Computed values

compound	symmetry	theory	enthalpy of formation [eV atom⁻¹]	measured
monoclinic K2WO4 (potassium tungstate)	C2/m	r²SCAN+D3	-2.39	formation enthalpy -1581.6 kJ/mol (monoclinic, 298 K)
szomolnokite (FeSO4·H2O)	C2/c	rVV10	-1.23	formation enthalpy -1243.7 kJ/mol for FeSO4(H2O), or -1.4322 eV/atom (298 K)